DFT (PBEsol) gives CoPtNi2Si4 (space group Pm) (+1% strain applied along the [001] axis) an atomic volume of 13 Å³/atom. AM05 predicts that MoZrCN (space group P4/mmm) has a formation enthalpy of -0.8 eV atom⁻¹. PBE+U gives NaTiMn2F10 (space group Fdd2) an atomic volume of 15 Å³/atom. SCAN predicts that Hf2Ti7 (space group Amm2) (uniaxial [100] strain of +3%, laterally clamped) has an average DOS within approximately ±0.2 eV of the Fermi level of 0.857 states/eV per atom. PW91 gives PdAu (space group R-3m) (-0.5% biaxial strain in the (0001) plane) an average DOS within approximately ±0.2 eV of the Fermi level of 0.614 states/eV per atom and a mean Fermi velocity ⟨vF⟩ of 5.405 10⁵ m/s. DFT-LDA gives BaTaO3 (space group Pm-3m) an atomic volume of 13 Å³/atom. HSE06@PBE predicts that NaMg4LaBi4 (space group P2/m) has a calculated lowest direct band-gap energy E_dir of 0.805 eV. PET-OMat-S (machine-learned potential) gives Ag3In4 (space group I4/mmm) an atomic volume of 22 Å³/atom. DFT (PBEsol) predicts that Ga5AlSb6 (space group P3m1) ((11-20) plane strained biaxially by +1.5%, remaining dimensions unchanged) has a strain energy of 4.217 meV atom⁻¹ and an average in-plane stress (tensile positive) of 1.610 GPa. PBEsol+U predicts that ScCu2InO4 (space group C2/m) (+3% biaxial strain in the (010) plane) (remark: doubtful) has a hole effective mass (harmonic mean over directions) of 3.459 m_0. WC gives Mg2Pt (space group P6222) (+1% biaxial strain in the (10-10) plane) an average DOS within approximately ±0.4 eV of the Fermi level of 0.341 states/eV per atom. DFT (PBE) predicts that NaSr2CBr (space group P4mm) (uniaxial [100] strain of +1.5%, laterally clamped) has a nearest-neighbor distance averaged over all atoms of 2.740 Å, a shortest Br–X distance (X in the first shell) of 3.217 Å and a distance from Br to its farthest first-shell neighbor of 3.242 Å.